{"formula": "Mg2Ag3In", "sg": "P-3m1, no. 164", "case": "(10-10) surface plane, 16.2 Å film", "xc": "r²SCAN", "work function φ [eV]": 3.7}
{"formula": "La2Sn2O7", "sg": "Fd-3m, no. 227", "case": "carbon at the oxygen position (C_O) (next to 2 Sn), 1 in 28", "xc": "r²SCAN", "total magnetic moment per cell [Bohr magnetons]": 2}
{"formula": "bulk Janus 2H-MoSSe", "xc": "r2SCAN+D3(BJ)", "CBM effective mass [m0]": 0.59}
{"formula": "B19 VPt", "sg": "Pmma, no. 51", "case": "(001) surface plane, 14.2 Å film", "xc": "r2SCAN+SOC", "calculated energy band gap [eV]": 0.0}
{"formula": "LiInSi2O6 clinopyroxene", "case": "zinc at the indium position (Zn_In), 1 in 4", "xc": "r2SCAN+rVV10", "total magnetic moment per cell [Bohr magnetons]": 1, "largest local spin magnetic moment μ_spin [Bohr magnetons]": 0.234}
{"formula": "AgInSTe", "sg": "Cc, no. 9", "case": "(010) surface plane, 4.3 Å film", "xc": "PBEsol", "surface energy [J/m²]": 0.3}
{"formula": "Na2HgBr4", "sg": "Cmmm, no. 65", "case": "neutral bromine-site vacancy (V_Br) (5-fold site), 28-atom cell, from the pure elements", "xc": "r2SCAN+D4", "energy of formation [eV]": 2.9}
{"formula": "SrNiIn4", "sg": "Cmcm, no. 63", "case": "(110) surface plane, 8.6 Å film", "xc": "PBEsol", "DOS within ~0.2 eV of EF [states/eV per atom]": 0.645}